Computed values

1. tetragonal Cs$_{3}$MgH$_{5}$ (I4/mcm, No. 140), point defect Bi$_\text{Mg}$, 1 in 4: LDA net spin moment of the cell 1 μB, largest spin moment on one atom 0.321 μB